DFT results

crystal & case & theory & remark & result \\
\hline
bare noncrystalline HfO$_{2}$ & tetrakis(dimethylamido)hafnium adsorbed on a full inhibitor layer of aniline (bound by aniline → C6H6N* + H*; 1.7 per nm²), A = 1.19 nm² per cell & transition-state theory on ωB97M-V//r²SCAN+rVV10 & not checked against measurements; one patch of a glass that a learned potential made; with estimated vibrations & activation energy of non-dissociative desorption at 250 °C (Arrhenius) 1.85 eV; log10 of the rate coefficient for molecular desorption in s⁻¹ at 150 °C 0.9; log10 of the rate coefficient for molecular desorption in s⁻¹ at 250 °C 5.1; log10 of the rate coefficient for molecular desorption in s⁻¹ at 350 °C 8.0 \\
bare W(110) & MoO2Br2 adsorbed, 1.13 nm² cell & transition-state theory on r²SCAN+rVV10 & a lower, reacted state exists & activation energy of non-dissociative desorption at 250 °C (Arrhenius) 5.53 eV; log10 of the attempt frequency for molecular desorption in s⁻¹ at 250 °C 18.4; log10 of the rate coefficient for molecular desorption in s⁻¹ at 150 °C -47.6; log10 of the rate coefficient for molecular desorption in s⁻¹ at 250 °C -34.9; log10 of the rate coefficient for molecular desorption in s⁻¹ at 350 °C -26.4; log10 of the rate coefficient for molecular desorption in s⁻¹ at 450 °C -20.2 \\